With r²SCAN+D3(BJ), we obtain for K6H4ClF (C2/m) an electron effective mass of 0.56 mₑ. Calculations on antimony pentachloride (P63/mmc, no. 194) (at a pressure of 1.5 GPa) with r²SCAN+D4 yield an electron effective mass of 0.36 mₑ. Calculations on ordered Cs0.5K0.5MgSb0.75As0.25 (I4mm, no. 107) with r²SCAN yield an electron effective mass of 0.19 mₑ. Calculations on TlKO (C2/m, no. 12) (+0.8% strain applied along the [100] axis) with vdW-DF yield an electron effective mass of 0.41 mₑ. With LAK, we obtain for Y4In3BN8 (P3m1, no. 156) an electron effective mass of 0.14 mₑ. With optB86b-vdW, we obtain for AlNF (C2/m, no. 12) (cell parameters taken from InNF) an electron effective mass of 0.67 mₑ. With PBEsol, we obtain for Y2SeO6 (I-42m, no. 121) an electron effective mass of 0.73 mₑ. With r²SCAN, we obtain for ordered ZnGe0.5Sn1.5O3 (Cm, no. 8) an electron effective mass of 0.50 mₑ. With mBEEF, we obtain for LiAgCrO4 (I-4) an electron effective mass of 2.10 mₑ. With HSE06+D3(BJ), we obtain for AsOF (P21) an electron effective mass of 1.22 mₑ. Calculations on Si2H2Cl4 (P21/c) with LDA yield an electron effective mass of 1.21 mₑ. Calculations on CSe (Pnma, no. 62) with LMBJ (remark: doubtful) yield an electron effective mass of 1.69 mₑ.